With r²SCAN, we obtain for the aluminum silicide Al8Si in I4/mmm a smallest aluminum–aluminum separation d_min of 2.79 Å and a nearest-neighbour bond length d(Al–Si) of 2.79 Å.
With r²SCAN, we obtain for the magnesium zinc silicide MgZnSi in F-43m a nearest-neighbour bond length d(Mg–Si) of 2.62 Å and a nearest-neighbour bond length d(Zn–Si) of 2.62 Å.
With r²SCAN, we obtain for HfTl2Te3O12 in R-3m a nearest-neighbour bond length d(Te–O) of 1.87 Å, a nearest-neighbour bond length d(Hf–O) of 2.06 Å and a nearest-neighbour bond length d(Tl–O) of 3.05 Å.
With r²SCAN, we obtain for ordered Zr1.5Ti0.5Rh in P4mm a nearest-neighbour bond length d(Ti–Rh) of 2.72 Å and a nearest-neighbour bond length d(Zr–Rh) of 2.83 Å.
Calculations on Rb4AuBr7 in C2/m with r2SCAN+rVV10 yield a nearest-neighbour bond length d(Au–Br) of 2.44 Å, a smallest bromine–bromine separation d_min of 2.77 Å and a nearest-neighbour bond length d(Rb–Br) of 3.29 Å.
With r²SCAN, we obtain for the cesium lanthanum cerium oxide Cs2La2CeO6 in C2/m a nearest-neighbour bond length d(Ce–O) of 2.25 Å, a nearest-neighbour bond length d(La–O) of 2.41 Å and a nearest-neighbour bond length d(Cs–O) of 3.14 Å.
With r²SCAN, we obtain for Y3PdPt2 intermetallic in Cmmm a nearest-neighbour bond length d(Y–Pt) of 2.99 Å and a nearest-neighbour bond length d(Y–Pd) of 3.02 Å.
With r²SCAN, we obtain for the potassium silver aluminum hydride K2AgAlH6 in I4/mmm a nearest-neighbour bond length d(Al–H) of 1.75 Å, a nearest-neighbour bond length d(Ag–H) of 1.83 Å and a nearest-neighbour bond length d(K–H) of 2.79 Å.
With r²SCAN, we obtain for HfZrRh2 in Amm2 a nearest-neighbour bond length d(Zr–Rh) of 2.65 Å and a nearest-neighbour bond length d(Hf–Rh) of 2.68 Å.
With r²SCAN, we obtain for the palladium zinc phosphide Pd7ZnP2 in I4/mmm a nearest-neighbour bond length d(Pd–P) of 2.36 Å and a nearest-neighbour bond length d(Pd–Zn) of 2.78 Å.
With r²SCAN, we obtain for Ca2Mg3Zn4 intermetallic in C2/m a smallest zinc–zinc separation d_min of 2.43 Å, a nearest-neighbour bond length d(Mg–Zn) of 2.77 Å and a nearest-neighbour bond length d(Ca–Zn) of 3.05 Å.
Calculations on the scandium iron germanide ScFeGe in Pnma with r²SCAN yield a nearest-neighbour bond length d(Fe–Ge) of 2.50 Å and a nearest-neighbour bond length d(Sc–Ge) of 2.75 Å.